crystal & space group & observed & functional & remark & result \\
\hline
Y₁₀Th₅H₄O₂₀F₆ & C2/m & - & HSE06 & - & calculated direct band gap 5.56 eV; bandgap calculated with spin–orbit coupling (SOC) 5.28 eV; density 6.78 g cm⁻³; signed distance to the hull of all other phases (positive above) 27 meV/atom \\
NaOH·H₂O & P2₁/c & - & HSE06 & - & calculated direct band gap 5.99 eV \\
wurtzite InSb & - & InSb (sphalerite, F-43m): band gap = 0.17 eV (300 K, direct) & HSE06 & - & calculated direct band gap 0.37 eV \\
Hf₂N₂Po & Immm & - & r2SCANh & - & calculated direct band gap 1.16 eV; bandgap calculated with spin–orbit coupling (SOC) 0.90 eV; density 10.01 g cm⁻³; signed distance to the hull of all other phases (positive above) 8 meV/atom \\
N₂O₃ & P4̄2₁m & - & HSE06 & - & calculated direct band gap 3.95 eV \\
monoclinic NiP₂ & - & optical gap = 0.73 eV (298 K) & HSE06 & - & calculated direct band gap 1.44 eV \\
TmLuO2(O2) & P2/m & - & HSE06 & 4f levels left out & calculated direct band gap 5.96 eV \\
ordered In₀.₂₅Ga₀.₇₅Te & Pm & - & HSE06 & - & calculated direct band gap 1.60 eV; bandgap calculated with spin–orbit coupling (SOC) 1.52 eV \\
PbCdTeO₆ & P312 & - & HSE06 & - & calculated direct band gap 2.53 eV \\
NaSn₂As₃ & Cmc2₁ & - & r2SCANh & - & calculated direct band gap 1.12 eV; density 4.53 g cm⁻³; signed distance to the hull of all other phases (positive above) 75 meV/atom \\
SrSbF₇ & P1̄ & - & HSE06 & - & calculated direct band gap 6.25 eV \\
SrC₂O₂N₂ & R3c & - & HSE06 & - & calculated direct band gap 5.58 eV; bandgap calculated with spin–orbit coupling (SOC) 5.56 eV; density 3.26 g cm⁻³; signed distance to the hull of all other phases (positive above) -4 meV/atom \\
Ga5Al6SbAs10 & Imm2 & - & HSE06 & - & calculated direct band gap 1.31 eV; bandgap calculated with spin–orbit coupling (SOC) 1.27 eV; density 4.45 g cm⁻³; signed distance to the hull of all other phases (positive above) 10 meV/atom \\
alpha-SeO₂ & - & - & r2SCAN+rVV10 & - & calculated direct band gap 4.27 eV \\
BaThO₃ & Pnma & - & HSE06 & - & calculated direct band gap 5.54 eV; bandgap calculated with spin–orbit coupling (SOC) 5.05 eV \\
tetragonal GeS₂ & I4̄2d & - & HSE06 & - & calculated direct band gap 3.83 eV \\